DFT results

PBEsol ΔSCF on r²SCAN+rVV10 geometries predicts that an N atom (in C9H24HfN3; bonded to 2 C and Hf; one of 2 alike) of reacted Hf(NEtMe)4 (split into C9H24HfN3 (on Mo and O) and C3H8N (on Mo)) on Mo(110) with half a monolayer of O adsorbed at three-fold hollows in a (2×1) pattern (coverage 0.55 per nm²) (remark: not checked against measurements; other products may be lower) has a core-level N 1s binding-energy shift (relative to N bonded to 2 C and Hf in gaseous Hf(NEtMe)4, after adding the adsorbate-free surface's work function) of 0.17 eV.
HSE06 ΔSCF predicts that an N atom (bonded to 2 Si at 1.66 to 1.67 Å with an angle of 128°; 2.5 Å from the defect's centre; 0.3 Å into the amorphous Si3N4 from the interface) at interstitial H (charge -1; 0.8 Å into the Si from the interface) in a stack of Si3N4/Si(001) (remark: atoms' shifts narrowly missed their lab check; one small model of the interface) has a N 1s core-level shift (CLS) referenced to the same atom in the defect-free cell of -2.21 eV.
r²SCAN ΔSCF gives a nearest-neighbor N_O–Si_Hf pair in zircon-type HfSiO4 (charge +3, atom: N with 2 O at 1.46 Å, 1 Si at 1.85 Å and 1 Hf at 2.91 Å, part of the defect) (remark: such values missed their lab check) a N 1s BE shift referenced to the nitrogen-on-oxygen defect with charge -1 of 8.11 eV, an initial-state N 1s binding-energy shift with respect to the N_O defect with charge -1 of 7.64 eV and a core-hole screening contribution to the N 1s binding-energy shift with respect to substitutional N_O with charge -1 of 0.47 eV.
r²SCAN ΔSCF on r²SCAN+rVV10 geometries predicts that an N atom (bonded to 2 C and Ta, and to Al of the surface; one of 2 alike) of intact adsorbed Ta(NtBu)(NEt2)3 on clean α-Al2O3(0001) surface (coverage 0.73 per nm²) (remark: not checked against measurements; partly dissociated, with a bond stretched by over 18%) has a core-level nitrogen 1s binding-energy shift relative to N bonded to 2 C and Ta in gaseous Ta(NtBu)(NEt2)3 of 0.26 eV, an initial-state part of the N 1s shift (relative to N bonded to 2 C and Ta in gaseous Ta(NtBu)(NEt2)3) of 0.80 eV and a final-state (screening) part of the N 1s shift (relative to N bonded to 2 C and Ta in gaseous Ta(NtBu)(NEt2)3) of -0.54 eV.